crystal, system, method, remark, result
amorphous phase of In-Ga-Zn-O with 4:1:1 cation stoichiometry, "O atom (neighbours Ga at 1.92 Å (which has 5 O), Ga at 1.95 Å (3 O), In at 2.19 Å (6 O), In at 2.28 Å (6 O); 3.08 Å from the defect) at an O vacancy with one H 3.2 Å away (charge -1; as H on metal; the missing O was bonded to 2 In, 1 Ga and 1 Zn; the metals nearest to the vacant site are Ga at 1.5 Å, In at 1.9 Å, In at 2.1 Å, Ga at 3.7 Å and In at 3.8 Å)", HSE06 on r²SCAN geometries, "such values missed their lab check; a learned potential made the glass; it may ionize in a larger cell; metals trap two of the electrons, and in HSE06 such forms are almost never as stable as charge +1; includes a lasting rearrangement of the glass", C_Q (e²qQ/h) of ¹⁷O 2.55 MHz; ηQ 0.70
In2O3 in the amorphous phase, "O atom (bonded to 3 In; 3.18 Å from the defect) at an O vacancy (charge 0; the missing O was bonded to 4 In; nearest metals In at 1.8 Å, In at 1.9 Å, In at 2.2 Å, In at 2.9 Å and In at 3.5 Å)", LAK on r²SCAN geometries, such values missed their lab check; a learned potential made the glass; it may ionize in a larger cell, C_Q (e²qQ/h) of ¹⁷O 4.96 MHz
amorphous Ga-Zn-O with Ga:Zn = 2:1, "O atom (bonded to 2 Ga and 1 Zn; 3.57 Å from the defect) at interstitial H (charge +1; as a hydroxyl; nearest metals Ga at 2.3 Å, Zn at 2.6 Å, Zn at 2.6 Å, Ga at 3.0 Å and Zn at 3.3 Å)", DFT (r2SCAN), "such values missed their lab check; a learned potential made the glass; the sign means little, as η is near 1", C_Q (e²qQ/h) of ¹⁷O 4.29 MHz; ηQ 0.94
amorphous In-Ga-Zn oxide (In:Ga:Zn = 3:1:1), "O atom (bonded to 1 In and 2 Zn; 3.55 Å from the defect) at interstitial H (charge -1; as a hydroxyl; nearest metals Zn at 2.4 Å, Zn at 2.7 Å, In at 2.7 Å, In at 2.9 Å and In at 2.9 Å)", HSE06 on r²SCAN geometries, "such values missed their lab check; a learned potential made the glass; metals trap two of the electrons, and in HSE06 such forms are almost never as stable as charge +1; includes a lasting rearrangement of the glass", C_Q (e²qQ/h) of ¹⁷O 4.73 MHz
amorphous In-Zn-O with In:Zn = 5:1, "O atom (bonded to 4 In; 3.95 Å from the defect) at an O vacancy (charge 0; the missing O was bonded to 3 In; nearest metals In at 1.7 Å, In at 1.8 Å, In at 2.1 Å, In at 3.5 Å and In at 3.8 Å)", HSE06 on r²SCAN geometries, such values missed their lab check; a learned potential made the glass; it may ionize in a larger cell, C_Q (e²qQ/h) of ¹⁷O 1.96 MHz
amorphous In-Ga-O with In:Ga = 1:2, "O atom (bonded to 3 In; to 4 In without the defect; 3.12 Å from the defect) at interstitial H (charge -1; as a hydroxyl; nearest metals Ga at 2.5 Å, In at 2.7 Å, Ga at 3.1 Å, In at 3.2 Å and Ga at 3.2 Å)", LAK on r²SCAN geometries, "such values missed their lab check; a learned potential made the glass; the structure isn't a minimum in HSE06; metals trap two of the electrons, and in HSE06 such forms are almost never as stable as charge +1; includes a lasting rearrangement of the glass", C_Q (e²qQ/h) of ¹⁷O 4.83 MHz
amorphous Ga-Zn-O with Ga:Zn = 1:2, "O atom (bonded to 1 Ga and 2 Zn; 2.94 Å from the defect) at an O vacancy holding one H (charge +1; as H on metal; the missing O was bonded to 1 Ga and 3 Zn; nearest metals Ga at 1.7 Å, Zn at 2.2 Å, Zn at 2.3 Å, Zn at 2.6 Å and Zn at 3.4 Å)", LAK on r²SCAN geometries, such values missed their lab check; a learned potential made the glass, C_Q (e²qQ/h) of ¹⁷O 4.37 MHz
amorphous phase of In-Ga-Zn-O with 1:3:6 cation stoichiometry, "O atom (bonded to 2 Ga and 1 Zn at 1.84 to 1.99 Å), no defects, quench #7", HSE06 on r²SCAN geometries, such values missed their lab check; a learned potential made the glass, C_Q (e²qQ/h) of ¹⁷O 5.41 MHz
amorphous phase of In-Ga-Zn-O with 2:1:3 cation stoichiometry, "O atom (bonded to 2 In and 2 Zn at 1.92 to 2.12 Å), no defects, quench #3", HSE06 on r²SCAN geometries, such values missed their lab check; a learned potential made the glass, C_Q (e²qQ/h) of ¹⁷O 3.91 MHz
amorphous In-Zn oxide (In:Zn = 2:1), "O atom (bonded to 3 In and 1 Zn; to 3 In without the defect; 1.71 Å from the defect) at interstitial H (charge +1; as a hydroxyl; nearest metals Zn at 2.3 Å, Zn at 2.4 Å, In at 2.7 Å, Zn at 2.9 Å and In at 2.9 Å)", DFT (r2SCAN), such values missed their lab check; a learned potential made the glass, C_Q (e²qQ/h) of ¹⁷O -1.34 MHz; ηQ 0.60
amorphous phase of In-Ga-Zn-O with 1:1:2 cation stoichiometry, "O atom (bonded to 2 Ga and 1 Zn; 3.56 Å from the defect) at an O vacancy with one H 4.8 Å away (charge -1; as H on metal; the missing O was bonded to 1 In and 2 Zn; the metals nearest to the vacant site are In at 1.4 Å, Zn at 2.0 Å, Zn at 2.5 Å, Zn at 3.1 Å and Zn at 3.3 Å)", DFT (r2SCAN), "such values missed their lab check; a learned potential made the glass; metals trap two of the electrons, and in HSE06 such forms are almost never as stable as charge +1", C_Q (e²qQ/h) of ¹⁷O 4.96 MHz; ηQ 0.42
amorphous phase of In-Ga-Zn-O with 1:3:2 cation stoichiometry, "O atom (bonded to 2 Ga and 2 Zn; 3.50 Å from the defect) at interstitial H (charge +1; as a hydroxyl; nearest metals Zn at 2.2 Å, Zn at 2.4 Å, In at 2.6 Å, Zn at 2.6 Å and Ga at 2.9 Å)", HSE06 on r²SCAN geometries, such values missed their lab check; a learned potential made the glass, C_Q (e²qQ/h) of ¹⁷O -2.22 MHz
amorphous In-Zn-O with In:Zn = 1:2, "O atom (bonded to 3 In; 3.57 Å from the defect) at an O vacancy (charge +2; the missing O was bonded to 3 In and 1 Zn; nearest metals In at 2.2 Å, Zn at 2.2 Å, In at 2.5 Å, In at 2.5 Å and Zn at 3.2 Å)", DFT (r2SCAN), such values missed their lab check; a learned potential made the glass; includes a lasting rearrangement of the glass, C_Q (e²qQ/h) of ¹⁷O 4.94 MHz; ηQ 0.68
amorphous In-Zn-O with In:Zn = 1:3, "O atom (bonded to 1 In and 2 Zn; to 1 In and 3 Zn without the defect; 1.53 Å from the defect) at interstitial H (charge -1; as a hydroxyl; nearest metals Zn at 2.3 Å, Zn at 2.5 Å, Zn at 2.7 Å, In at 2.7 Å and In at 2.7 Å)", DFT (r2SCAN), "such values missed their lab check; a learned potential made the glass; it may ionize in a larger cell; metals trap two of the electrons, and in HSE06 such forms are almost never as stable as charge +1", C_Q (e²qQ/h) of ¹⁷O 2.53 MHz; ηQ 0.41
amorphous InGaZnO4 (cooled at 3 K/ps), "O atom (bonded to 2 In and 1 Ga; to 2 In and 2 Ga without the defect; 2.98 Å from the defect) at an O vacancy holding one H (charge +1; as H on metal; the missing O was bonded to 1 In, 1 Ga and 1 Zn; nearest metals Ga at 1.9 Å, Zn at 1.9 Å, In at 2.2 Å, Ga at 3.5 Å and Ga at 3.5 Å)", HSE06 on r²SCAN geometries, such values missed their lab check; a learned potential made the glass, C_Q (e²qQ/h) of ¹⁷O 4.28 MHz
Ga2O3 in the amorphous phase, "O atom (bonded to 3 Ga; 3.96 Å from the defect) at interstitial H (charge -1; as H on metal; nearest metals Ga at 1.6 Å, Ga at 2.5 Å, Ga at 3.0 Å, Ga at 3.2 Å and Ga at 3.3 Å)", DFT (r2SCAN), such values missed their lab check; a learned potential made the glass; usually not the lowest form at this charge; includes a lasting rearrangement of the glass, C_Q (e²qQ/h) of ¹⁷O 4.70 MHz; ηQ 0.47
amorphous phase of In-Ga-Zn-O with 2:1:2 cation stoichiometry, "O atom (bonded to 1 In and 3 Zn; 3.10 Å from the defect) at interstitial H (charge -1; as a hydroxyl; nearest metals In at 2.6 Å, In at 2.6 Å, Zn at 2.8 Å, In at 2.9 Å and Zn at 3.1 Å)", DFT (r2SCAN), "such values missed their lab check; a learned potential made the glass; it may ionize in a larger cell; metals trap two of the electrons, and in HSE06 such forms are almost never as stable as charge +1", C_Q (e²qQ/h) of ¹⁷O 4.10 MHz; ηQ 0.40
amorphous phase of In-Ga-Zn-O with 2:3:1 cation stoichiometry, "O atom (bonded to 1 In and 2 Ga; 3.76 Å from the defect) at interstitial H (charge -1; as a hydroxyl; nearest metals Zn at 2.2 Å, In at 2.4 Å, In at 2.6 Å, In at 2.8 Å and Ga at 3.3 Å)", LAK on r²SCAN geometries, "such values missed their lab check; a learned potential made the glass; metals trap two of the electrons, and in HSE06 such forms are almost never as stable as charge +1", C_Q (e²qQ/h) of ¹⁷O 4.64 MHz
amorphous Ga-Zn-O with Ga:Zn = 5:1, "O atom (bonded to 2 Ga and 2 Zn at 1.82 to 2.24 Å), no defects, quench #4", HSE06 on r²SCAN geometries, such values missed their lab check; a learned potential made the glass, C_Q (e²qQ/h) of ¹⁷O 2.83 MHz
amorphous In-Ga-O with In:Ga = 1:5, "O atom (bonded to 2 In and 1 Ga; to 1 In and 2 Ga without the defect; 2.96 Å from the defect) at an O vacancy holding one H (charge +1; as H on metal; the missing O was bonded to 3 Ga; nearest metals Ga at 1.5 Å, Ga at 1.9 Å, Ga at 3.4 Å, Ga at 3.6 Å and Ga at 3.6 Å)", LAK on r²SCAN geometries, "such values missed their lab check; a learned potential made the glass; includes a lasting rearrangement of the glass; the sign means little, as η is near 1", C_Q (e²qQ/h) of ¹⁷O -3.53 MHz
amorphous Ga-Zn-O with Ga:Zn = 1:1, "O atom (bonded to 2 Ga and 2 Zn at 1.85 to 2.15 Å) (the lower in coupling of 2 such), no defects, quench #3", HSE06 on r²SCAN geometries, such values missed their lab check; a learned potential made the glass, C_Q (e²qQ/h) of ¹⁷O -2.90 MHz
amorphous In-Zn oxide (In:Zn = 1:1), "O atom (bonded to 2 In and 2 Zn; 3.95 Å from the defect) at an O vacancy (charge +2; the missing O was bonded to 3 In and 1 Zn; nearest metals In at 2.0 Å, Zn at 2.2 Å, In at 2.4 Å, In at 2.5 Å and In at 3.5 Å)", HSE06 on r²SCAN geometries, such values missed their lab check; a learned potential made the glass, C_Q (e²qQ/h) of ¹⁷O 3.61 MHz
amorphous phase of In-Ga-Zn-O with 1:1:4 cation stoichiometry, "O atom (bonded to 4 Zn; 3.58 Å from the defect) at an O vacancy (charge +2; the missing O was bonded to 1 In and 2 Zn; nearest metals Zn at 1.9 Å, Zn at 2.2 Å, Zn at 2.6 Å, In at 3.0 Å and In at 3.4 Å)", LAK on r²SCAN geometries, such values missed their lab check; a learned potential made the glass, C_Q (e²qQ/h) of ¹⁷O -1.43 MHz
amorphous In-Ga oxide (In:Ga = 1:1), "O atom (bonded to 1 In and 2 Ga; 2.82 Å from the defect) at an O vacancy holding one H (charge -1; as H on metal; the missing O was bonded to 1 In and 3 Ga; nearest metals In at 1.5 Å, Ga at 1.7 Å, Ga at 2.1 Å, Ga at 2.7 Å and Ga at 3.0 Å)", HSE06 on r²SCAN geometries, "such values missed their lab check; a learned potential made the glass; metals trap two of the electrons, and in HSE06 such forms are almost never as stable as charge +1; includes a lasting rearrangement of the glass", C_Q (e²qQ/h) of ¹⁷O 6.46 MHz